Task: estimate the optB88-vdW//rev-vdW-DF2 result for the reaction SiH2CH3* → CH3* + SiH2* on Si-terminated TaSi2(10-12) (remark: not checked against measurements).
Answer: reaction energy relative to isolated adsorbed species, without coadsorbate interactions 0.00 eV

Task: estimate the RPBE//rev-vdW-DF2 result for ScCl3* + AlCl2* → AlCl3* + ScCl2* on Al3Sc(111) (Al/Sc termination) (remark: the barrier may be too low, as DFT didn't follow the whole path; the top lies below the separated reactants or products).
Answer: E_a relative to separately adsorbed reactants 0.81 eV

Q: What does a collision-limit estimate on r2SCAN-D4//PBE0-D3(BJ) give for the gas-phase reaction CoF3 → CoF2 + F (remark: not checked against measurements; the program warned about an electronic state)?
A: The upper limit of log10 k∞ (k∞ in s⁻¹) at 200 °C is -22.2, the upper limit of log10 k∞ (k∞ in s⁻¹) at 300 °C is -15.5 and the upper limit of log10 k∞ (k∞ in s⁻¹) at 400 °C is -10.8.

Q: What does transition-state theory on HSE06-D3(BJ)//r2SCAN+rVV10 give for the reaction OH* + PhPO3H2 → C6H6O3P* + H2O (PhPO3H2 = phenylphosphonic acid) on amorphous Al2O3 with 7.2 OH per 100 Å² of surface (supercell area 1.11 nm², p_gas = 10 Pa) (remark: not checked against measurements; one patch of a glass that a learned potential made; the slab has a lower form; with estimated vibrations)?
A: The Arrhenius activation energy for product desorption into the gas phase at 250 °C is 0.88 eV and the log10 k_des (k_des in s⁻¹) for the gaseous product at 250 °C is 7.9.

Q: What does r2SCAN+rVV10//rev-vdW-DF2 give for dissociation of adsorbed cyclo[C(CH2CH3)CH2CH2CH2CH] into cyclo[C(CH2CH3)CH2CH2CHCH]* and H* on Ru(10-11) (remark: not checked against measurements)?
A: The reaction energy relative to isolated adsorbed species, without coadsorbate interactions is -0.79 eV.

Task: estimate the ωB97M-V/SMD//B3LYP-D4 result for the splitting of the silicon–chlorine bond of Si(SiH3)3–Cl (a cluster mimicking silicon etched with a halogen) by solvent water with assistance from H3PO4 (3 additional explicit H₂O, etchant at 1 mol L⁻¹, associative reaction path) (remark: this method missed its lab check; the change with temperature is unreliable).
Answer: Gibbs free energy of activation ΔG‡ at 80 °C for the greatest climb from the reactants or any previously reached minimum 46.8 kJ mol⁻¹, log10 of the pseudo-first-order Eyring rate constant per bond in s⁻¹ at 80 °C and 1 mol/L etchant 5.9, Gibbs free energy of activation ΔG‡ at 160 °C for the greatest climb from the reactants or any previously reached minimum 63.5 kJ mol⁻¹ and log10 of the pseudo-first-order Eyring rate constant per bond in s⁻¹ at 160 °C and 1 mol/L etchant 5.3

Task: estimate the r2SCAN+rVV10//rev-vdW-DF2 result for solid Ga2(NHtBu)2Cl4 (2 formula units per primitive cell of the P21/c molecular crystal) (remark: the same calculation in rev-vdW-DF2 missed its lab check on differences between like compounds; melting and decomposition are ignored; a very soft mode may overstate the entropy and pressure).
Answer: log10 vapour pressure (Pa) at 25 °C -4.5, log10 vapour pressure (Pa) at 100 °C -0.2, log10 vapour pressure (Pa) at 150 °C 1.8, log10 vapour pressure (Pa) at 200 °C 3.3 and equilibrium sublimation temperature at p = 1 Torr 433 K

Task: estimate the r2SCAN with HSE06 band edges result for a Ge atom occupying a C lattice site (Ge_C) in orthorhombic Si2CN4 in #41 (remark: such peaks were too low in GaN).
Answer: E_em (radiative e⁻ capture, initial charge 0) 1.35 eV

Task: estimate the DFT (PBEsol) result for the band of the bend of GeH bonded to three Ge (24 modes per cell) on (110) face of germanium with one hydrogen atom chemisorbed on each outermost atom (cell area 1.4 nm²).
Answer: ω_harm (intensity-weighted mean) 541 1/cm

Q: What does r2SCAN+rVV10 give for H2S adsorbed on the clean m-HfO2(001) surface (coverage 0.95 per nm², reacted: split into SH (on Hf) and H (on O), 1 S-H bond opened) (remark: not checked against measurements; the surface is metastable, as it has a lower form; other products may be lower)?
A: The ΔE_ads, reactive, from the gas phase (exothermic < 0) is -2.41 eV.

Q: What does HSE06 hybrid DFT give for an N vacancy near the interface of SiO2 on GaN(1-100) (1.8 Å into the GaN from interface 2, at a site bonded to 4 Ga) (remark: one site in one model; one charge is only metastable; not converged with the cell's size; this method missed its lab check; includes rebonding)?
A: The vertical charge transition level above the GaN VBM (charge -3 → -2) is 4.16 eV, the reorganisation energy released in charge state -2 after vertical charge transition from -3 is 0.34 eV and the ΔQ (-2/-3) is 3.7 amu^½ Å.

Task: estimate the DD-RSH-CAM result for a Ru atom occupying a W lattice site (Ru_W) in 2H-WSe2.
Answer: shortest Ru–Se bond length, q = +1 2.45 Å, off-centre displacement of the Ru atom at charge +1 0.16 Å, shortest Ru–Se bond length, q = 0 2.42 Å, off-centre displacement of the Ru atom at charge 0 0.30 Å, shortest Ru–Se bond length, q = -1 2.43 Å and off-centre displacement of the Ru atom at charge -1 0.30 Å

Task: estimate the r2SCAN+rVV10//rev-vdW-DF2 result for AlCl adsorbed on the Ni (111) facet (remark: the same calculation in rev-vdW-DF2 missed its lab check).
Answer: adsorption energy E_ads (negative = bound) -3.30 eV and formation energy relative to Al(s), HCl(g) and H2(g) -2.53 eV

Q: What does r2SCAN meta-GGA give for N on O's site next to Si on Ga's site in InGaZnO4 in P2/m (Ga and Zn ordered in rows, charge +1, C1 symmetry)?
A: The interatomic distance d_Si–O from the defect Si, averaged over 3 adjacent O atoms is 1.668 Å, the N-Si bond distance at the defect site is 1.756 Å and the net integrated spin magnetization is 1 μ_B.

Task: estimate the transition-state theory on RPBE//r2SCAN+rVV10 result for the etch step (*O)SiF3 + HCl(g) → *OH + SiClF3(g) (HCl breaking the last Si-O back bond; once the site has reacted with 1 HF) on amorphous SiO2 surface with 4.1 fluorine atoms per square nanometer (reaction site: Si, initial bonds to F: 1.56, 1.57 and 1.57 Å, to O: 1.61 Å, bond broken: 1.61 Å, cell area: 1.45 nm²) (remark: r2SCAN+rVV10 missed its lab check on barriers; one patch of a glass that a learned potential made; one site of one small amorphous model; the surface is metastable, as it has a lower form).
Answer: log10 of the reaction rate per free site in s⁻¹ from the gas phase at 1 Torr and 25 °C -22.9, log10 of the reaction rate per free site in s⁻¹ from the gas phase at 1 Torr and 250 °C -12.1 and log10 of the reaction rate per free site in s⁻¹ from the gas phase at 1 Torr and 600 °C -6.2

Q: What does r2SCAN ΔSCF give for an O atom (of a hydroxyl; neighbours Zn at 1.99 Å (which has 4 O), Zn at 2.03 Å (4 O), Zn at 2.09 Å (4 O); H at 0.967 Å; 0.97 Å from the defect) at interstitial H (charge +1; as a hydroxyl; nearest metals Zn at 2.5 Å, Zn at 2.5 Å, Zn at 2.5 Å, Ga at 3.2 Å and Ga at 3.2 Å) in amorphous multicomponent oxide with In, Ga and Zn cations in a mole ratio of 1:2:1 (remark: a learned potential made the glass; without the cell's charged background, about 0.2 eV higher per unit of positive charge)?
A: The core-electron binding energy shift ΔCEBE of O 1s from the O mean in the defect-free film is 1.71 eV.

Task: estimate the rev-vdW-DF2//r2SCAN+rVV10 result for HfCl4 adsorbed on a full inhibitor layer of 3-hexyne (bound by hexyne → C6H9* + H*; 2.6 per nm²) on clean C54-TiSi2(001) (1.57 nm² supercell) (remark: not checked against measurements; the slab has a lower form).
Answer: energy of molecular adsorption, with negative values meaning bound -0.37 eV

Q: What does HSE06 band edges on the r2SCAN+rVV10 line-up give for tetragonal (P4mm) BaTiO3(001) sandwiched between short-circuited Fe(001) electrodes (17 cation layers, BaO-terminated, bcc Fe strained to match the film, abrupt interfaces, single domain) (remark: this method missed its lab check; sensitive to the k-mesh; carriers spilled into the film in r2SCAN+rVV10, so barriers and fields reflect a pinned band edge, not the interface)?
A: The electron barrier height for polarization directed away from the interface is 0.17 eV, the φ_Bn at the interface where P points from the film into the electrode is 0.20 eV, the p-type Schottky barrier with polarisation pointing away from the interface is 3.14 eV and the E_F − E_V at the interface that the polarisation points towards is 3.11 eV.

Task: estimate the PBEsol ΔSCF on r2SCAN geometries result for an interstitial O atom (O_i) in zincblende Si0.5Ge0.5 (an ordered alloy, charge 0, atom: Ge with 4 Si at 2.35 to 2.41 Å and 1 O at 2.88 Å, 2.9 Å from the defect) (remark: such values missed their lab check; one k-point can split like atoms by about 0.3 eV; it made Ge-O's shifts about four times too small).
Answer: E_B(Ge 2p) − E_B(Ge 2p, perfect crystal) -0.18 eV

Q: What does r2SCAN+rVV10 give for Ga- and Ta-codoped o-ZrO2 (Pca2₁), Ga at 3.12% and Ta at 3.12% of the cation sublattice (fully relaxed, single Zr30GaTaO64 SQS)?
A: The average Bader charge per Ga atom is 2.01 e, the average Bader charge per Zr atom is 2.69 e, the average Bader charge per Ta atom is 3.04 e and the average Bader charge per O atom is -1.34 e.

Task: estimate the PW6B95-D3(BJ)//ωB97X-D3(BJ) result for the gas-phase formation of SiCl3OOH and HCl from SiCl4 and H2O2 by protonolysis.
Answer: 298 K reaction enthalpy -3.0 kJ mol⁻¹

Task: estimate the optB88-vdW//r2SCAN+rVV10 result for the reaction [C6H17N2Si]* + CoCp2 → C5H5* + [C6H17N2Si]Co(C5H5)* (CoCp2 = bis(cyclopentadienyl)cobalt) at a full inhibitor layer of bis(dimethylamino)dimethylsilane (bound by SiMe2(NMe2)2 → SiC6H17N2* + ½ H2; 0.7 per nm²) on clean Co(0001) (1.47 nm² supercell) (remark: not checked against measurements).
Answer: transition-state energy relative to the separated reactants 0.18 eV, activation energy from the adsorbed state 1.36 eV and ΔE_rxn (separated reactants → adsorbed products) -0.70 eV

Task: estimate the r2SCAN-D4//PBE0-D3(BJ) result for the gas-phase reaction W(SiMe3)F5 → WF5 + SiMe3 (remark: not checked against measurements).
Answer: BDE at 298 K 196.3 kJ mol⁻¹

Task: estimate the harmonic transition-state theory on optB88-vdW//rev-vdW-DF2 result for *NO → *N + *O on Ir(111), O precoverage 9.7 atoms/nm² (surface cell area 1.03 nm²) (remark: the same calculation in rev-vdW-DF2 missed its lab check on clean surfaces' barriers; the layer rearranges into a higher form than its reference, and a lower one may exist; the barrier may be too high, as the path starts above the reactants' lowest state; the search may have missed a lower arrangement of the layer).
Answer: 200 °C forward rate constant, log10(k/s⁻¹) -11.4, 300 °C forward rate constant, log10(k/s⁻¹) -7.3, 400 °C forward rate constant, log10(k/s⁻¹) -4.4 and lg(k_rev/s⁻¹) at 300 °C, site-normalised, unit coverages 2.5

Q: What does r2SCAN meta-GGA give for an O atom (bonded to 3 In; 2.89 Å from the defect) at an O vacancy holding one H (charge +1; as H on metal; the missing O was bonded to 3 In and 1 Zn; nearest metals Zn at 1.9 Å, In at 2.2 Å, In at 2.3 Å, In at 2.7 Å and Zn at 3.6 Å) in amorphous multicomponent oxide with In, Ga and Zn cations in a mole ratio of 1:1:2 (remark: not checked against measurements; a learned potential made the glass; includes a lasting rearrangement of the glass; without the cell's charged background, about 0.2 eV higher per unit of positive charge; with the core hole its sign may differ)?
A: The O 1s binding energy shift in the initial-state approximation, relative to the O mean in the pristine film is -0.20 eV and the O 1s binding energy shift without final-state effects, relative to the same atom in the absence of the defect is 0.07 eV.

Task: estimate the PBEsol ΔSCF on r2SCAN+rVV10 geometries result for a C atom (in CH3; bonded to 3 H, and to Si of the surface) of reacted BMe3 (split into C2H6B (on Si) and CH3 (on Si)) on pristine p(2×2)-reconstructed Si(100) with buckled dimers (adsorbate coverage of 0.85 per nm²) (remark: not checked against measurements; other products may be lower).
Answer: core-level C 1s binding-energy shift (relative to C bonded to 3 H and B in gaseous BMe3) -1.06 eV

Task: estimate the HSE06 hybrid DFT result for Sn on Ge's site in rutile GeO2 in P42/mnm (with the pure elements as reservoirs) (remark: not checked against measurements).
Answer: defect formation energy E^f for a mid-gap Fermi level 0.60 eV, equilibrium charge state for a mid-gap Fermi level 0.00 e and E_form at the VBM (q = 0) 0.60 eV

Task: estimate the CCSD(T)//PBE0-D3(BJ) result for the gas-phase reaction GaMe2(NEtMe) → GaMe2(NHMe) + C2H4 (remark: not checked against measurements).
Answer: ΔH_298K for the reaction 75.7 kJ mol⁻¹

Q: What does r2SCAN + T-matrix and Boltzmann transport give for an Y atom occupying a Ga lattice site (Y_Ga) in corundum-type Ga2O3 (defect charge q = 0, n_def = 1 × 10^20 cm^-3, orientation-averaged) (remark: this method missed its lab check)?
A: The lattice thermal conductivity at 300 K with a boundary scattering length of 20 nm is 5.51 W m-1 K-1, the lattice thermal conductivity at 300 K with a boundary scattering length of 100 nm is 8.23 W m-1 K-1 and the lattice thermal conductivity at 300 K with a boundary scattering length of 1000 nm is 12.0 W m-1 K-1.

Q: What does HSE06 on r2SCAN geometries give for SnO2 (P42/mnm) with Hf on 6.25% of the Sn sites (1.7×10²¹ cm⁻³) (periodic array of neutral dopants, at the undoped r2SCAN lattice, no spin-orbit coupling) (remark: not checked against measurements)?
A: The doping-induced valence band edge shift (aligned at the host cores) is 0.011 eV, the fraction of spectral weight preserved at the valence band edge is 100 %, the projection of the VBM state onto Hf is 0.0 %, the shift of the conduction band minimum on doping, referenced to the host atomic cores is 0.244 eV, the fraction of spectral weight preserved at the conduction band edge is 95 % and the Hf contribution to the conduction band minimum is 1.2 %.

Task: estimate the r2SCAN ΔSCF on HSE06 geometries result for an O atom (bonded to 2 Si at 1.77 to 1.79 Å and 1 Al at 1.91 Å; 4.6 Å from the defect's centre; 0.4 Å into the amorphous Al2O3 from the interface) at an O vacancy (charge +2; 0.6 Å into the amorphous Al2O3 from the interface) in a stack of amorphous Al2O3 on amorphous SiO2 (remark: atoms' shifts narrowly missed their lab check; one small model of the interface).
Answer: O 1s core-level shift relative to the same atom in the defect-free structure 3.04 eV

Task: estimate the transition-state theory on r2SCAN+rVV10 result for the etch step CH3Cl(g) → CH3 (on 1 N) + Cl (on 1 Si) (CH3Cl breaking its C-Cl bond) on clean (0001) facet of β-Si3N4 (1.50 nm² surface cell) (remark: not checked against measurements; the surface is metastable, as it has a lower form).
Answer: log10 of the reaction rate per free site (s⁻¹) from the gas at 1 Torr and 250 °C 2.9, log10 of the reaction rate per free site (s⁻¹) from the gas at 1 Torr and 600 °C 2.4, log10 of the first-order rate constant in s⁻¹ for reaction of the adsorbed reactant at 25 °C -3.1, log10 of the first-order rate constant in s⁻¹ for reaction of the adsorbed reactant at 250 °C 3.4 and log10 of the first-order rate constant in s⁻¹ for reaction of the adsorbed reactant at 600 °C 6.9